We ran DFT (PBEsol) on GeB2ZrS3O3 [P1, No. 1] and found that its calculated minimum direct band gap is 2.275 eV.